First-principles data

Formula & Symmetry & Case & experiment & Method & Remark & Result \\
\hline
monoclinic Au$_{8}$Mg$_{3}$ & C2/m & - & - & DFT-PBEsol & - & formation energy -0.4 eV per atom \\
PbHg3S2Se2 & Fmm2 & - & - & PBEsol+D3(BJ) & doubtful: it includes the strain energy of another functional's geometry & formation energy -0.2 eV per atom \\
trigonal Mo$_{2}$Re$_{2}$S$_{7}$Se & P3m1 & P = 0.5 GPa & - & DFT (LDA) & - & DOS near E$_{F}$ (about ±0.4 eV) 0.488 states/eV per atom \\
rhombohedral CrNaTe$_{2}$ & R$\bar{3}$m & - & - & DFT-PBEsol & - & mean atomic volume 30 Å³ per atom \\
orthorhombic Cr$_{3}$O$_{5}$Sr$_{2}$ & Cmmm & - & - & DFT (r2SCAN) & - & DOS near E$_{F}$ (about ±0.2 eV) 0.220 states/eV per atom; spin polarization near E$_{F}$ 78.44 %; largest local magnetic moment (spin contribution) 3.551 μ_B \\
monoclinic CoIr$_{2}$PtSi$_{4}$ & Pm & - & - & MACE-MPA-0 (machine-learned potential) & - & mean atomic volume 14 Å³ per atom \\
beta-quartz silica & - & [0001] axis strained uniaxially by -2.4% & - & Vashishta (force field) & - & strain energy 1.436 meV per atom; stress along the uniaxial loading direction (positive for tension) -1.418 GPa \\
trigonal AsCuPZr$_{2}$ & P3m1 & P = 2.5 GPa & - & DFT (r2SCAN) & - & mean atomic volume 17 Å³ per atom \\
BaSe & Pm-3m & - & BaSe (NaCl type, Fm-3m): smallest direct gap 3.66 eV (single crystal, 2 K, direct gap at X point) & DFT-PBEsol & - & theoretical direct gap E$_{g}$,dir 1.262 eV \\
cubic AlCoMnTa & F$\bar{4}$3m & - & - & PET-OMat-S+D3(BJ) (machine-learned potential) & - & lowest Γ-point phonon frequency excluding acoustic modes (imaginary reported as negative) 210.2 1/cm \\
rhombohedral CdK$_{2}$P$_{2}$Rb$_{2}$ & R$\bar{3}$m & - & - & BEEF-vdW & - & incompressibility 15 GPa \\
ScNbP2 & P4/mmm & - & - & DFT-PBEsol & - & formation energy -1.1 eV per atom \\
CaCrBr6 & R-3 & - & - & r²SCAN+rVV10 & - & magnetization M 0.3 μ_B/atom \\
Ca2Se3 & P-1 & - & - & DFT (LDA) & - & Debye temperature derived from elastic moduli 250.7 K \\
rhombohedral C$_{3}$HfSiTi$_{3}$ & R3m & - & - & hybrid DFT (HSE06) & - & formation energy -0.9 eV per atom \\
trigonal Ge$_{2}$O$_{5}$Sc$_{2}$ & P$\bar{3}$m1 & - & - & DFT (LDA) & - & median energy of optical transitions 4.808 eV \\